Q: What does r²SCAN+rVV10//rev-vdW-DF2 give for the reaction Ru(acac)2(CO)2* → Ru(acac)(CO)2* + acac* on Ru(10-11) (acac: acetylacetonate) (remark: the same calculation in rev-vdW-DF2 missed its lab check)?
A: The activation energy (Ea) relative to the adsorbed reactant state is 0.25 eV and the TS energy vs. gas-phase reactant is -5.24 eV.

Q: What does r²SCAN+rVV10//rev-vdW-DF2 give for the reaction Ni(iPr-dad)2* → Ni(CH3CH(CH3)NCHCHNC(CH3)CH3)(iPr-dad)* + H* on Al/Ni-terminated NiAl(110) precovered with 7.3 CH3 per nm² (1.64 nm² cell, iPr-dad: 1,4-diisopropyl-1,4-diazabutadiene) (remark: the same calculation in rev-vdW-DF2 missed its lab check on clean surfaces' barriers; the barrier may be too high, as the path starts above the reactants' lowest state)?
A: The activation energy (Ea) relative to the adsorbed reactant state is 1.01 eV, the TS energy vs. gas-phase reactant is 0.22 eV and the ETS(covered) − ETS(clean), both relative to the gas phase is 1.17 eV.

Q: What does rev-vdW-DF2 give for SiI3N(CH3)2* dissociation to SiI2N(CH3)2* + I* over Si-terminated HfSi(210) (lattice constants b < c < a) (remark: this method missed its lab check; an adsorbate has partly split; it probably has a faster way to split; further bonds break past the saddle)?
A: The activation energy (Ea) relative to the adsorbed reactant state is 0.13 eV.

Q: What does rev-vdW-DF2 give for Br loss from SiBrI3* to give SiI3* and Br* on Si-terminated C49-TiSi2(021) (a axis shortest, b axis longest) (remark: this method missed its lab check; a lower path, on which other bonds change too, may exist; further bonds break past the saddle)?
A: The activation energy (Ea) relative to the adsorbed reactant state is 0.46 eV and the TS energy vs. gas-phase reactant is -0.16 eV.

Q: What does rev-vdW-DF2 give for the reaction MoH2Cp2* → MoH2(cyclo[CCHCHCHCH])(Cp)* + H* on Mo(110) (remark: this method missed its lab check; an adsorbate's ring lies on the surface, and has nearly left its metal; it probably has a faster way to split)?
A: The activation energy (Ea) relative to the adsorbed reactant state is 0.95 eV.

Q: What does r²SCAN+rVV10//rev-vdW-DF2 give for the dissociation of adsorbed CH3C(CH3)CH3 into adsorbed CH3C(CH2)CH3 and H on the Hf/N-terminated HfN(100) surface (remark: the same calculation in rev-vdW-DF2 missed its lab check)?
A: The activation energy (Ea) relative to the adsorbed reactant state is 1.48 eV.

Q: What does RPBE//rev-vdW-DF2 give for the reaction NiN* → Ni* + N* on Al-terminated Ni2Al3(10-11) (remark: the saddle has no imaginary mode on a rigid slab; the saddle is mainly another motion than the bond's breaking; the top lies below the separated reactants or products)?
A: The activation energy (Ea) relative to the adsorbed reactant state is -0.02 eV.

Q: What does rev-vdW-DF2 give for the reaction AlH3(N(CH3)3)* → AlH2(N(CH3)3)* + H* on Rh(111) precovered with 2.5 Me-amd per nm² (1.57 nm² cell, Me-amd: N,N'-dimethylacetamidinate) (remark: this method missed its lab check on clean surfaces' barriers; it may split as it lands)?
A: The activation energy (Ea) relative to the adsorbed reactant state is 0.09 eV.